Simulation summary

Crystal, System, Theory, Remark, "Valence band top measured from that of the wurtzite phase, using anion alignment [eV]", ΔE_c relative to wurtzite (anion-aligned) [eV]
planar-constrained hexagonal h-AlN with 12.5% of the cations replaced by Mg and 12.5% by Sn, "fully relaxed, single Al36Mg6Sn6N48 SQS", HSE06 on r2SCAN+rVV10 geometries, not checked against measurements, 0.42, 0.58
cubic zinc-blende Zn0.67Mg0.33O with 16.7% of the cations substituted by Be, "fully relaxed, single Zn24Mg16Be8O48 SQS", HSE06 on r2SCAN+rVV10 geometries, not checked against measurements, 0.02, -0.14
layered hexagonal (held flat) Al0.67Sc0.33N with P on 8.33% of the anion sites, "stress-free, one quasi-random Al32Sc16P4N44 cell", HSE06 on r2SCAN+rVV10 geometries, not checked against measurements, 1.00, -0.06
planar-constrained hexagonal h-Al0.67Sc0.33N with 4.17% of the cations replaced by Ca and 4.17% by Si, "fully relaxed, single Al28Sc16Si2Ca2N48 SQS", HSE06 on r2SCAN+rVV10 geometries, not checked against measurements, 0.94, -0.46
zinc blende AlN with Y on 8.33% of the cation sites, "stress-free, one quasi-random Al44Y4N48 cell", HSE06 on r2SCAN+rVV10 geometries, not checked against measurements, -0.11, -0.85
"Zn+Hf co-substituted AlN in the zinc blende structure (cation site fractions: Zn 16.7%, Hf 16.7%)", "fully relaxed, single Al32Zn8Hf8N48 SQS", HSE06 on r2SCAN+rVV10 geometries, not checked against measurements, -0.38, -0.51
rock salt AlN with Y on 25% of the cation sites, "stress-free, one quasi-random Al36Y12N48 cell", HSE06 on r2SCAN+rVV10 geometries, not checked against measurements, 0.64, -0.41
NaCl-type GaN with Yb substituting 25% of the cations, "fully relaxed, single Ga36Yb12N48 SQS", HSE06 on r2SCAN+rVV10 geometries, not checked against measurements; 4f levels left out, 0.55, 0.04
rock salt AlN with B on 2.08% of the cation sites, "stress-free, one quasi-random Al47BN48 cell", HSE06 on r2SCAN+rVV10 geometries, not checked against measurements, 0.89, 0.17
cubic (B1) Al0.67Sc0.33N with 6.25% Be on the cation sublattice and 2.08% compensating vacancies on the N sublattice, "fully relaxed, single Al29Sc16Be3N47 SQS", HSE06 on r2SCAN+rVV10 geometries, not checked against measurements, 1.00, 0.24
rock salt GaN with Y on 25% of the cation sites, "stress-free, one quasi-random Ga36Y12N48 cell", HSE06 on r2SCAN+rVV10 geometries, not checked against measurements, 0.47, 0.13
zinc blende GaN with Li on 12.5% of the cation sites and Nb on 12.5% of the cation sites, "stress-free, one quasi-random Ga36Li6Nb6N48 cell", HSE06 on r2SCAN+rVV10 geometries, not checked against measurements, -0.39, 0.30
rock salt AlN with Be on 4.17% of the cation sites and Hf on 4.17% of the cation sites, "stress-free, one quasi-random Al44Be2Hf2N48 cell", HSE06 on r2SCAN+rVV10 geometries, not checked against measurements, 0.80, -0.16
cation-deficient rocksalt AlN with 12.5% Zr and 4.17% compensating vacancies on the cation sublattice, "fully relaxed, single Al40Zr6N48 SQS", HSE06 on r2SCAN+rVV10 geometries, not checked against measurements, 0.10, -0.40
cubic zinc-blende GaN with 16.7% of the cations substituted by Sc, "fully relaxed, single Ga40Sc8N48 SQS", HSE06 on r2SCAN+rVV10 geometries, not checked against measurements, -0.07, -0.16
"layered hexagonal AlN doped with 4.17 cat% Lu, held flat", "fully relaxed, single Al46Lu2N48 SQS", HSE06 on r2SCAN+rVV10 geometries, not checked against measurements, 1.25, 0.28
"Mg+Ti co-substituted rocksalt AlN (cation-site fractions: 12.5% Mg, 12.5% Ti)", "fully relaxed, single Al36Mg6Ti6N48 SQS", HSE06 on r2SCAN+rVV10 geometries, not checked against measurements, 0.14, -0.22
"layered hexagonal GaN doped with 8.33 cat% Dy, held flat", "fully relaxed, single Ga44Dy4N48 SQS", HSE06 on r2SCAN+rVV10 geometries, not checked against measurements; 4f levels left out, 0.61, -0.05
"layered hexagonal Al0.83Sc0.17N doped with 2.08 cat% La, held flat", "fully relaxed, single Al39Sc8LaN48 SQS", HSE06 on r2SCAN+rVV10 geometries, not checked against measurements, 1.06, -0.17
layered hexagonal (held flat) AlN with Zn on 25% of the cation sites and Ta on 12.5% of the cation sites, "stress-free, one quasi-random Al30Zn12Ta6N48 cell", HSE06 on r2SCAN+rVV10 geometries, not checked against measurements, -0.08, -0.53
layered hexagonal (held flat) GaN with Sc on 33.3% of the cation sites, "stress-free, one quasi-random Ga32Sc16N48 cell", HSE06 on r2SCAN+rVV10 geometries, not checked against measurements, 0.87, 0.00
"layered hexagonal ZnO doped with 50 cat% Cd, held flat", "fully relaxed, single Zn24Cd24O48 SQS", HSE06 on r2SCAN+rVV10 geometries, not checked against measurements, -0.03, 0.02
"vacancy-compensated layered hexagonal Al0.75Sc0.25N (buckling fixed at zero, 18.8 cation% Ca, 6.25% of N sites vacant)", "fully relaxed, single Al27Sc12Ca9N45 SQS", HSE06 on r2SCAN+rVV10 geometries, not checked against measurements, 0.25, -0.15
layered hexagonal (held flat) GaN with Zn on 33.3% of the cation sites and Ta on 16.7% of the cation sites, "stress-free, one quasi-random Ga24Zn16Ta8N48 cell", HSE06 on r2SCAN+rVV10 geometries, not checked against measurements, -0.72, -0.09
NaCl-type GaN with Y substituting 50% of the cations, "fully relaxed, single Ga24Y24N48 SQS", HSE06 on r2SCAN+rVV10 geometries, not checked against measurements, 0.46, -0.11
cubic zinc-blende Al0.67Sc0.33N with 16.7% of the cations substituted by Lu, "fully relaxed, single Al24Sc16Lu8N48 SQS", HSE06 on r2SCAN+rVV10 geometries, not checked against measurements, -0.18, -0.61
NaCl-type Al0.67Sc0.33N with Lu substituting 12.5% of the cations, "fully relaxed, single Al26Sc16Lu6N48 SQS", HSE06 on r2SCAN+rVV10 geometries, not checked against measurements, 1.18, -1.28
"Zn+Ta co-substituted rocksalt GaN (cation-site fractions: 8.33% Zn, 4.17% Ta)", "fully relaxed, single Ga42Zn4Ta2N48 SQS", HSE06 on r2SCAN+rVV10 geometries, not checked against measurements, 0.13, -0.82
cubic (B1) Al0.75Sc0.25N with 18.8% Mg on the cation sublattice and 6.25% compensating vacancies on the N sublattice, "fully relaxed, single Al27Sc12Mg9N45 SQS", HSE06 on r2SCAN+rVV10 geometries, not checked against measurements, 0.49, 0.56
rock salt Al0.75Sc0.25N with Y on 8.33% of the cation sites, "stress-free, one quasi-random Al32Sc12Y4N48 cell", HSE06 on r2SCAN+rVV10 geometries, not checked against measurements, 1.06, -1.10
zinc blende Al0.83Sc0.17N with compensating vacancies on 2.08% of the cation sites and compensating vacancies on 2.08% of the N sites, "stress-free, one quasi-random Al39Sc8N47 cell", HSE06 on r2SCAN+rVV10 geometries, not checked against measurements, 0.12, -0.43
"layered hexagonal ZnO doped with 50 cat% Ca, held flat", "fully relaxed, single Zn24Ca24O48 SQS", HSE06 on r2SCAN+rVV10 geometries, not checked against measurements, 0.12, -0.01